{"formula": "lithium manganese telluride LiMn2Te3", "sg": "Imm2", "xc": "r2SCAN, Reuss's bound at 300 K", "Reuss bulk modulus at 300 K by r2SCAN [GPa]": 29.0}
{"formula": "ruthenium palladium arsenide Ru7Pd5As36", "sg": "P-3", "xc": "r2SCAN, Reuss's bound at 300 K", "Reuss bulk modulus at 300 K by r2SCAN [GPa]": 116.4}
{"formula": "titanium copper boride Ti5Cu4B8", "sg": "Immm", "xc": "r2SCAN, Reuss's bound at 300 K", "Reuss bulk modulus at 300 K by r2SCAN [GPa]": 201.4}
{"formula": "Cs2KFeF6 double perovskite", "xc": "r2SCAN, Reuss's bound at 300 K", "Reuss bulk modulus at 300 K by r2SCAN [GPa]": 34.7}
{"formula": "delafossite copper scandium oxide", "sg": "R-3m", "xc": "r2SCAN, Reuss's bound at 300 K", "Reuss bulk modulus at 300 K by r2SCAN [GPa]": 139.5}
{"formula": "BaMg2Si2O7", "sg": "C2/c", "xc": "r2SCAN, Reuss's bound at 300 K", "Reuss bulk modulus at 300 K by r2SCAN [GPa]": 61.8}
{"formula": "Dy8CP6", "sg": "Fm-3m", "xc": "r2SCAN, Reuss's bound at 300 K", "Reuss bulk modulus at 300 K by r2SCAN [GPa]": 84.4}
{"formula": "Ni5O4S", "sg": "P6_3/mmc", "xc": "r2SCAN, Reuss's bound at 300 K", "Reuss bulk modulus at 300 K by r2SCAN [GPa]": 176.8}
{"formula": "zinc oxide", "sg": "P6_3mc", "xc": "r2SCAN, Reuss's bound at 300 K", "Reuss bulk modulus at 300 K by r2SCAN [GPa]": 145.8, "experiment": "ZnO (4-coordinated): bulk modulus 142.6 GPa"}
{"formula": "SrBeSi", "sg": "P63/mmc", "xc": "r2SCAN, Reuss's bound at 300 K", "Reuss bulk modulus at 300 K by r2SCAN [GPa]": 56.5}
{"formula": "barium gallium nitride Ba3GaN3", "sg": "P6_3/m", "xc": "r2SCAN, Reuss's bound at 300 K", "Reuss bulk modulus at 300 K by r2SCAN [GPa]": 39.1}
{"formula": "HfSiO4", "sg": "I41/amd", "xc": "r2SCAN, Reuss's bound at 300 K", "Reuss bulk modulus at 300 K by r2SCAN [GPa]": 228.3}